niobium silicide (NbSi) [Cmcm] | phonons alone in r2SCAN, at 300 K | electronic mean free path ℓ at T = 300 K from r²SCAN, with any spin–orbit coupling correction included: 4.1 nm | resistivity due to phonon scattering at 300 K, calculated with the r2SCAN functional and any correction for spin-orbit interaction: 31.45 μΩ-cm
OsTlOBr$_{4}$ [C2/m] | the Boltzmann equation for a metal (on r2SCAN's electron-phonon coupling, with PBEsol's spin-orbit correction) | electronic mean free path ℓ at T = 300 K from r²SCAN, with any spin–orbit coupling correction included: 7.7 nm | resistivity due to phonon scattering at 300 K, calculated with the r2SCAN functional and any correction for spin-orbit interaction: 89.12 μΩ-cm | 300 K resistivity of 8-nm-wide square nanowires from r2SCAN, corrected for spin-orbit interaction where applicable: 46.0 μΩ-cm | Drude momentum relaxation time of electrons at 300 K in r2SCAN, with any spin-orbit coupling correction included: 19.5 fs | ratio of the resistivity along the least conductive direction to that along the most conductive: 32.59 | phonon-limited resistivity along the most conductive direction at 300 K: 38.75 μΩ-cm
magnesium indium nitride (Mg$_{6}$In$_{2}$N) [P4/mmm] | phonons alone in r2SCAN, at 300 K | electronic mean free path ℓ at T = 300 K from r²SCAN, with any spin–orbit coupling correction included: 13.2 nm | phonon contribution to the electrical resistivity at 300 K: 12.65 μΩ-cm
Sc3Zn3O [Fd-3m] | phonons alone in r2SCAN, at 300 K | electronic mean free path ℓ at T = 300 K from r²SCAN, with any spin–orbit coupling correction included: 3.6 nm | phonon contribution to the electrical resistivity at 300 K: 109.41 μΩ-cm
Mg-Rh-Pd compound Mg$_{4}$RhPd [F$\bar{4}$3m] | phonons alone in r2SCAN, at 300 K | electronic mean free path ℓ at T = 300 K from r²SCAN, with any spin–orbit coupling correction included: 20.8 nm | resistivity due to phonon scattering at 300 K, calculated with the r2SCAN functional and any correction for spin-orbit interaction: 15.83 μΩ-cm
yttrium copper germanide (Y$_{2}$Cu$_{2}$Ge$_{3}$) [Cmcm] | phonons alone in r2SCAN, at 300 K | electronic mean free path ℓ at T = 300 K from r²SCAN, with any spin–orbit coupling correction included: 9.8 nm | resistivity due to phonon scattering at 300 K, calculated with the r2SCAN functional and any correction for spin-orbit interaction: 36.18 μΩ-cm
Sr-Mg-Zn compound SrMg$_{3}$Zn$_{2}$ [P6/mmm] | phonons alone in r2SCAN, at 300 K | electronic mean free path ℓ at T = 300 K from r²SCAN, with any spin–orbit coupling correction included: 8.5 nm | resistivity due to phonon scattering at 300 K, calculated with the r2SCAN functional and any correction for spin-orbit interaction: 19.69 μΩ-cm
Zr$_{3}$GeO [Cmcm] | phonons alone in r2SCAN, at 300 K | electronic mean free path ℓ at T = 300 K from r²SCAN, with any spin–orbit coupling correction included: 6.9 nm | resistivity due to phonon scattering at 300 K, calculated with the r2SCAN functional and any correction for spin-orbit interaction: 41.74 μΩ-cm